MoRh4Cu [I422] by LDA (remark: doubtful: it includes the strain energy of another functional's geometry) -> formation energy 0.2 eV per atom
PbSi9C2 [P3m1] by rev-vdW-DF2 -> formation energy 0.7 eV per atom
ScPb2TaO6 [P4/mmm] by LDA (remark: doubtful: it includes the strain energy of another functional's geometry) -> formation energy -2.8 eV per atom
SnSi5 [P2/c] by WC (remark: doubtful: it includes the strain energy of another functional's geometry) -> formation energy 0.1 eV per atom
SrCa4O5 [C2/m] by BEEF-vdW (remark: doubtful: it includes the strain energy of another functional's geometry) -> formation energy -3.0 eV per atom
MnCo5P [P4/mmm] by MACE-MPA-0 (machine-learned potential) -> formation energy -0.1 eV per atom
Y4RuNi3 [I4/mmm], I4/mmm order with 42% unlike pairs by WC (remark: doubtful: it includes the strain energy of another functional's geometry) -> formation energy -0.3 eV per atom
ZrNbIr10 [C2/m] by HSE -> formation energy -0.5 eV per atom
GeSb2S4 [I-4m2] by LDA (remark: doubtful: it includes the strain energy of another functional's geometry) -> formation energy -0.2 eV per atom
In2Al2NP3 [P3m1] by GGA-PBEsol -> formation energy -0.2 eV per atom
HgMoF6 [R-3m] by rev-vdW-DF2 -> formation energy -2.2 eV per atom
HfNi4Hg [F-43m] by LDA -> formation energy -0.5 eV per atom
Cu3VSe4 (copper vanadium selenide) [Imm2] by GGA-PBEsol -> formation energy -0.3 eV per atom
Pb7Se3Te4 [R-3m], R-3m order with 43% unlike pairs by MS2 (remark: doubtful: it includes the strain energy of another functional's geometry) -> formation energy -0.4 eV per atom
Ba3SrGe2O8 [Amm2] by HSE -> formation energy -2.5 eV per atom
PbSn2HgS4 [P2/m] by GGA-PBEsol -> formation energy -0.4 eV per atom
MnIr2In4 [R-3m] by GGA-PBEsol (remark: not the ground state) -> formation energy -0.1 eV per atom
BaSc2FeO6 [R-3] by LDA (remark: doubtful: it includes the strain energy of another functional's geometry) -> formation energy -3.0 eV per atom
TiTlBr6 [R-3] by r²SCAN -> formation energy -1.2 eV per atom
half-Heusler ErPdSb by GGA-PBEsol -> formation energy -1.1 eV per atom
SbSe2 [P-3m1] by HSE06+D3(BJ) (remark: doubtful: it includes the strain energy of another functional's geometry) -> formation energy -0.1 eV per atom
Sc2SbBi [R-3m] by GGA-PBEsol -> formation energy -0.9 eV per atom
Ge2SnS2Te [I4/mmm] by GGA-PBEsol -> formation energy -0.1 eV per atom
PbBiAsSe5 [P-1] by r2SCAN+rVV10 (remark: doubtful: it includes the strain energy of another functional's geometry) -> formation energy -0.3 eV per atom
LiLuS2 [R-3m] by HSE -> formation energy -2.0 eV per atom
Pt6CdAl [P4/mmm] by PET-OMat-S (machine-learned potential) -> formation energy -0.4 eV per atom
RhIn3 [Cmcm] by MACE-MPA-0 (machine-learned potential) -> formation energy -0.3 eV per atom
Ti3Re4Si [Pmmm] by r²SCAN -> formation energy -0.4 eV per atom
GdScPb [I4/mmm] by PET-OMat-S (machine-learned potential) -> formation energy -0.5 eV per atom
AgCuAlInSe4 [I-4] by r2SCAN+D3(BJ) (remark: doubtful: it includes the strain energy of another functional's geometry) -> formation energy -0.6 eV per atom
KB3S5 [P1] by GGA-PBEsol -> formation energy -0.7 eV per atom
Au5Mn2Sb [I4/mmm] by r2SCAN+rVV10 (remark: doubtful: it includes the strain energy of another functional's geometry) -> formation energy -0.1 eV per atom